Simulation summary

Cd2MgTe3 (010) surface (Imm2, #44), 13.7 Å slab / DFT-PBEsol / specific surface energy 0.27 J/m^2